Simulation summary

PBEsol gives CGeSi₂ (space group Cm, #8) (+1.2% biaxial strain in the (010) plane) (remark: doubtful) a strain energy E_s of 2.173 meV/atom.
PBEsol predicts that Se₂TaTe₂W (space group P3m1, #156) (remark: doubtful) has a density of states N(E) averaged over approximately E_F ± 0.4 eV of 0.463 states/eV per atom.
r2SCAN+D3(BJ)-ATM+SOC gives Al₂GaInN₄ (space group P6̄m2, #187) (at 4 GPa) a harmonic average of the effective mass of holes over crystal directions of 0.597 m₀.
r2SCAN predicts that Cd₂Se₃TeZn₂ (space group Cm, #8) (-3% biaxial strain in the (001) plane) has a distance from zinc to the furthest atom in its first coordination sphere of 2.599 Å and an out-of-plane strain normal to (001) of 3.095 %.
PBE predicts that CaPbZr2O6 (space group P4/mmm) (remark: doubtful) has a harmonic average of the effective mass of holes over crystal directions of 1.874 m₀.
LDA predicts that FeLa₂MnSi₂ (space group P4̄m2, #115) has a density of states N(E) averaged over approximately E_F ± 0.2 eV of 1.155 states/eV per atom, a degree of spin polarisation around E_F of -39.07 % and a largest local magnetic moment (spin contribution) of 1.175 Bohr magnetons.
PBE gives Mg2CdHgTe4 (space group Cm) (+2% biaxial strain in the (010) plane) a distance from mercury to the furthest atom in its first coordination sphere of 2.915 Å and an out-of-plane strain normal to (010) of -1.623 %.
r2SCAN gives As₆Bi₅Sb (space group Cm, #8) a density of states N(E) averaged over approximately E_F ± 0.4 eV of 0.167 states/eV per atom.